Within r²SCAN, a free-standing 0.85 nm diameter [2-1-10] nanowire of Al3Ir in P63/mmc (16 atoms per repeat, as Al12Ir4, 300 K, current along the wire) (remark: not checked against measurements; partly reconstructed from the ideal cut) is found to have a ballistic conductance (Fermi level shifted by -0.2 eV) of 1.42 G₀, a ballistic conductance (Fermi level shifted by -0.1 eV) of 2.79 G₀, a ballistic conductance (Fermi level shifted by +0.1 eV) of 4.62 G₀ and a ballistic conductance (Fermi level shifted by +0.2 eV) of 4.07 G₀.

Within PBEsol ΔSCF on r2SCAN+rVV10 geometries, a C atom (bonded to O and 2 C) of intact adsorbed hexafluoroacetylacetone (enol) on In2O3(111) (bixbyite, clean surface) (coverage 0.56 per nm²) (remark: its lab check passed, but had no case like this) is found to have a core-level C 1s binding energy (from the vacuum level of the adsorbate-free surface, calibrated to one measured line) of 291.73 eV.

Within rev-vdW-DF2, the band of the antisymmetric Rh-O stretch of O bonded to three Rh (4 modes per cell) at the reacting site after the step O2 → O* + O* (O2 dissociates at its O-O bond) on clean Rh(111) (1.0 nm² cell) (remark: such values missed their lab check in r2SCAN+rVV10; the product may have lower forms) is found to have a harmonic wavenumber (intensity-weighted mean) of 372 cm-1.

Within a mean-field microkinetic model on optB88-vdW//rev-vdW-DF2 (worse than guessing on published processes), thermal ALD of Ru on Ru(0001) from Ru(PF3)5, then O2, then NH3 (doses: 10 Pa for 2 s then 100 Pa for 10 s then 100 Pa for 10 s, with 5 s purges) (remark: this model missed its lab check; self-limited growth, with solid RuO2 favoured) is found to have a net Ru growth per cycle (300 °C) of 0.48 atoms/nm².

Pt_Ti in hexagonal titanium aluminum carbide Ti2AlC in P63/mmc, hexagonal was studied in optB86b-vdW on r2SCAN geometries (remark: not checked against measurements), where its solution energy (against bulk Pt and bulk Ti) equals 1.62 eV.

Within RPBE//r2SCAN+rVV10, the reaction MoO2Cl2 → MoO2Cl* + Cl* (dissociative adsorption) on clean Ir(111) (1.02 nm² cell) (remark: r2SCAN+rVV10 missed its lab check on barriers; a higher saddle may lie on the way; the saddle covers only a later part of the step; the saddle covers only part of the step) is found to have a reverse barrier of 0.09 eV.

Within PBEsol on HSE06 geometries, Ni_Hf in hafnon (hafnium silicate) (charge -2, spin 1, about C2v symmetry, nucleus: Si with 4 O at 1.61 to 1.63 Å, 2.71 Å from the atom with the most spin) is found to have a net spin on the atom (in its Voronoi cell) of 0.003 electrons.

the Co(CH2CCH2)(CO)3* fragmentation step giving Co(CH2CCH2)(CO)2* + CO* on an Co(0001) slab was studied in harmonic transition-state theory on RPBE//rev-vdW-DF2 (remark: a ligand is bound by another atom than usual), where its log10 of the forward rate constant in s⁻¹ (200 °C) equals 13.0, its log10 of the forward rate constant in s⁻¹ (300 °C) equals 13.0 and its log10 of the forward rate constant in s⁻¹ (400 °C) equals 13.1.

A Ti atom (bonded to 6 N at 1.77 to 2.42 Å; bonded to the added N; 0.3 Å outside the electrode's outer plane) at N on O's site (2.0 Å into the amorphous Ta2O5 from the electrode's outer plane) in a stack of amorphous Ta2O5 layer between (001)-oriented TiN electrodes with an additional 5.2 oxygen atoms per square nanometre was studied in r2SCAN ΔSCF (remark: atoms' shifts narrowly missed their lab check; one small model of the interface), where its core-level Ti 2p3/2 binding energy (from the Fermi level, calibrated to one measured line) equals 455.53 eV and its core-level Ti 2p binding-energy shift (relative to the mean line inside the electrode without the defect) equals 0.48 eV.

Within r2SCAN+rVV10, the ligand transfer F* + Sn(CH3)4 → CH3* + SnF(CH3)3, which hands CH3 to a top Hf atom (originally bonded to 6 F) on HfF4(100) (1.52 nm² cell) (remark: not checked against measurements) is found to have an energy of the most strongly bound state found (relative to the separated reactants) of -0.82 eV and a reaction energy (from the most strongly bound state found to the separated products) of 1.98 eV.

The band of the rock of CH3 bonded to C (mixed with the wag of CH2 bonded to C and Zn; C-C stretch of CH3 bonded to C; the lower in wavenumber of 2 such; one mode per cell) at the reacting site after the step O-SiMe3* + ZnEt2 → O-ZnEt* + SiMe3Et (earlier: SiMe3(NMe2) binds at O-H and loses NMe2 as HNMe2) on OH-terminated α-cristobalite SiO2(101) with 4.9 single Si-OH groups per nm² (1.6 nm² cell) was studied in PBEsol (remark: not checked against measurements; the product may have lower forms; rough, from few k-points), where its infrared intensity (per cell, summed over both in-plane directions) equals 7.9 km/mol.

the product complex of the gas-phase protolysis Ni(Me-amd)2 + HI → Ni(Me-amd)I + HMe-amd (singlet; HMe-amd: N,N'-dimethylacetamidine, Me-amd: N,N'-dimethylacetamidinate) was studied in ωB97X-D3(BJ), where its H-N distance (bond that the reaction forms) equals 1.02 Å and its H-N Mayer bond order (bond that the reaction forms) equals 0.94.

An In atom (bonded to 6 O at 2.13 to 2.36 Å) in amorphous phase of In-Ga-Zn-O with 10:1:1 cation stoichiometry (defect-free, quenched sample 5) was studied in r2SCAN with semicore states (remark: such values missed their lab check, which had only other elements; a learned potential made the glass), where its quadrupole coupling C_Q of ¹¹⁵In equals -159 MHz.

Al0.67Sc0.33N in the NaCl (B1) structure containing 4.17% zinc and 4.17% silicon on the metal sites (stress-free, one quasi-random Al28Sc16Si2Zn2N48 cell) was studied in r2SCAN+rVV10, where its volume per cation site equals 18.76 Å³.

A Si dangling bond (backed by two Si and one Ge, a centre of the Pb family) near the interface of SiO2/Si0.75Ge0.25(001) strained to Si (0.9 Å into the Si0.75Ge0.25 from interface 1, total charge -1, reaction: Si-H → bare Si + H in a nearby bond) was studied in HISS (remark: one path at one site in one model; the bonds that change differ from those named; the same calculation in HSE06 missed its lab check), where its energy of the transition state relative to the neutral passivated site alone and an electron at the conduction edge of Si0.75Ge0.25 equals 2.96 eV.

gaseous TiCl3(OAc) (name: (acetato)trichlorotitanium) was studied in binary-encounter-Bethe (BEB) theory on G0W0 levels//ωB97X-D3(BJ) (remark: not checked against measurements), where its electron-impact ionization rate coefficient (Maxwellian electrons, kT = 2 eV) equals 3e-16 m³/s, its electron-impact ionization rate coefficient (Maxwellian electrons, kT = 3 eV) equals 3.1e-15 m³/s, its electron-impact ionization rate coefficient (Maxwellian electrons, kT = 5 eV) equals 2.4e-14 m³/s and its electron-impact ionization rate coefficient (Maxwellian electrons, kT = 10 eV) equals 1.3e-13 m³/s.

the product complex of the gas-phase abstraction Rh(cod)Cp + F → Rh(cyclo[CH2CH2CHCHCH2CHCHCH])Cp + HF (doublet; cod: 1,5-cyclooctadiene) was studied in PW6B95-D3(BJ)//ωB97X-D3(BJ) (remark: not checked against measurements), where its enthalpy at 298 K relative to the separated reactants equals -230.8 kJ/mol.

A vanadium dopant on a Zn site in tetragonal ordered Mg0.5Zn0.5Se in P-4m2, tetragonal (an ordered alloy) was studied in r2SCAN+rVV10, where its unpaired electrons (charge +1) equals 2, its unpaired electrons (charge 0) equals 3, its local moment on the V atom (charge +1, in its PAW sphere) equals 1.93 μB and its local moment on the V atom (charge 0, in its PAW sphere) equals 2.54 μB.

The (C_N + P_Si) complex in sinoite (disilicon dinitride oxide) (in its lowest form at each charge) was studied in HSE06 (remark: the supercell may bias an open shell's anisotropy; not checked against measurements), where its slope of the formation energy with tensile biaxial strain in the (001) plane (charge +1, Fermi level at the valence band top) equals 58 meV/% and its slope of the formation energy with tensile strain under uniaxial stress along [100] (charge +1, Fermi level at the valence band top) equals 52 meV/%.

AlP (F-43m) with Se on 6.25% of the P sites (1.5×10²¹ cm⁻³) (periodic array of neutral dopants, at the undoped r2SCAN lattice, no spin-orbit coupling) was studied in HSE06 on r2SCAN geometries (remark: not checked against measurements), where its shift on doping of the lowest level into which the conduction band edge splits equals -0.347 eV, its spectral weight of the lowest level into which the conduction band edge splits equals 33 %, its shift on doping of the second-lowest level into which the conduction band edge splits equals -0.004 eV and its spectral weight of the second-lowest level into which the conduction band edge splits equals 67 %.

Within harmonic transition-state theory on r2SCAN+rVV10//rev-vdW-DF2, the reaction Sc(acac)3* → Sc(acac)2* + acac* on Al/Sc-terminated Al3Sc(111) precovered with 10.3 Sc per nm² (2.03 nm² cell, acac: acetylacetonate) (remark: the same calculation in rev-vdW-DF2 missed its lab check on clean surfaces' barriers; the surface itself rearranges; may include the slab's own magnetism; it may split as it lands; the saddle has no imaginary mode on a rigid slab; may be too fast, as any rise to the separated fragments isn't counted) is found to have a log10 of the forward rate constant in s⁻¹ (200 °C) of 8.3, a log10 of the forward rate constant in s⁻¹ (300 °C) of 9.2 and a log10 of the forward rate constant in s⁻¹ (400 °C) of 9.8.

Within rev-vdW-DF2, Si2H6(ads) on Si-terminated t-WSi2(112) with preadsorbed Si (9.6 nm⁻²) (1.24 nm² cell) (remark: this method missed its lab check on clean surfaces; the surface itself rearranges) is found to have an adsorption energy (negative if bound) of -0.67 eV and a change in adsorption energy from the clean surface (positive if weaker) of -0.28 eV.

Within PBEsol ΔSCF on r2SCAN+rVV10 geometries, a C atom (bonded to 3 H and Al; one of 3 alike) of intact adsorbed AlMe3 on TiN(111) with a full NH adlayer extending the nitrogen sublattice (coverage 1.08 per nm²) (remark: its lab check passed, but had no case like this; an idealized termination; the hole is probably overscreened in this small cell) is found to have a core-level C 1s binding energy (from the Fermi level, calibrated to one measured line) of 283.76 eV.

Within rev-vdW-DF2, N2H4 adsorbed on Mo(321) precovered with 6.3 I per nm² (1.11 nm² cell) is found to have a net Bader charge on the adsorbate of 0.05 e, a work function change on adsorption of -0.07 eV and a highest harmonic wavenumber of the adsorbate of 3285 cm-1.